First-principles data

A slab model of the (10-10) surface of Ca2Au6Sb (≈11-Å-thick layer with the outermost Au substituted by Pt, indices in the ordered crystal's lattice basis) was studied in DFT (PBEsol), where its mean distance to the nearest neighbour equals 2.714 Å, its height between the outermost atoms equals 8.679 Å and its distance from a replaced site to the nearest atom of the rest of the film equals 2.554 Å. Within DFT (r2SCAN), half-Heusler MgCuSb (space group F-43m, no. 216) is found to have a density of states within about 0.2 eV of the Fermi level of 0.105 states/eV per atom. the Rb2CaZn2S4(010) surface (space group C2/m, no. 12) (7.9 Å thin film) was studied in N12-SX, where its computed band gap equals 2.53 eV. MgYPt4Al2 (space group R-3m, no. 166) was studied in DFT (r2SCAN), where its lattice constant a equals 4.287 Å, its lattice constant c equals 25.57 Å, its density equals 11.60 g/cm³, its mean distance to the nearest neighbour equals 2.630 Å and its shortest distance between two atoms equals 2.543 Å. Within DFT-LDA, tellurium incorporated on the bromine sublattice (TeBr) in CsGeBiBr6 (space group P312, no. 149) (site fraction 1/18) is found to have a net spin moment of the cell of 1 μB and a largest spin moment on one atom of 0.711 μB. Ag7Cu (space group I4/mmm, no. 139) was studied in BEEF-vdW, where its density of states within about 0.4 eV of the Fermi level equals 0.274 states/eV per atom. Within r²SCAN-L, RuWO5 (space group Amm2, no. 38) is found to have a density of states within about 0.4 eV of the Fermi level of 0.257 states/eV per atom. Strontium incorporated on the lanthanum sublattice (SrLa) (next to 2 S, 1 Sn and 3 Te) in La6Sn2Te3S (space group P-1, no. 2) (site fraction 1/18) was studied in hybrid DFT (HSE06) (remark: doubtful: it includes the strain energy of another functional's geometry), where its substitution energy equals 0.11 eV. the LaRu2Ge2(100) surface (space group I4/mmm, no. 139) (4.3 Å thin film) was studied in PBEsol+DMFT, where its largest lasting moment of a d shell in the paramagnet equals 0.342 μB, its largest instantaneous moment of a d shell equals 1.545 μB and its mass enhancement of the quasiparticles equals 1.361. The (100) surface of Pt5Zn2Al (space group Pbam) (13.5 Å film) was studied in HISS (remark: doubtful: it includes the strain energy of another functional's geometry), where its surface energy equals 2.00 J/m². A neutral carbon interstitial (C_i) in BaPt2InSn (space group P-1, no. 2) (supercell of 30 atoms) was studied in DFT (r2SCAN), where its largest shift of a host atom equals 0.487 Å. Within hybrid DFT (HSE06), Au substituting for Mg in MgZr4Cu (space group P4/mmm) (1 in 4) is found to have a density of states within about 0.4 eV of the Fermi level of 0.655 states/eV per atom.